{"formula": "Ba2Ca2BiPO", "sg": "I4mm", "xc": "r²SCAN shifted to the HSE06 gap + spin-orbit coupling", "refractive index at long wavelengths": 3.01, "electronic permittivity": 9.07, "refractive index at 589 nm": 3.25, "birefringence at long wavelengths": 0.430, "birefringence at 589 nm": 0.018, "onset of direct absorption at 1 per μm [eV]": 0.43}
{"formula": "Na3Ni2FeO6", "sg": "C2/m", "xc": "r²SCAN+U shifted to the HSE06 gap", "refractive index at long wavelengths": 2.17, "electronic permittivity": 4.71, "refractive index at 589 nm": 2.36, "birefringence at long wavelengths": 0.466, "birefringence at 589 nm": 0.593, "onset of direct absorption at 1 per μm [eV]": 2.31}
{"formula": "Ba2MnPuO6", "sg": "Fm-3m", "xc": "r²SCAN+U shifted to the HSE06 gap", "refractive index at long wavelengths": 3.48, "electronic permittivity": 12.1, "refractive index at 589 nm": 1.70, "onset of direct absorption at 1 per μm [eV]": 0.85, "calculated onset above band gap [eV]": 0.22, "onset of direct absorption at 10 per μm [eV]": 0.89}
{"formula": "Li4OsH6", "sg": "R-3c", "xc": "r²SCAN shifted to the HSE06 gap + spin-orbit coupling", "refractive index at long wavelengths": 1.98, "electronic permittivity": 3.93, "refractive index at 589 nm": 2.04, "birefringence at long wavelengths": 0.016, "birefringence at 589 nm": 0.020, "Abbe number": 24}